Computed values

Within r2SCAN, a Si dangling bond (backed by two Si and one Ge, a centre of the Pb family) near the interface of SiO2 on Si0.5Ge0.5(001) strained to Si (0.9 Å into the Si0.5Ge0.5 from interface 1, total charge 0, reaction: Si-H → bare Si + H on a nearby anion) (remark: one path at one site in one model; the same calculation in HSE06 missed its lab check) is found to have a forward barrier height of 2.05 eV, an energy of the transition state relative to the final state of 0.04 eV and a reaction energy of 2.00 eV.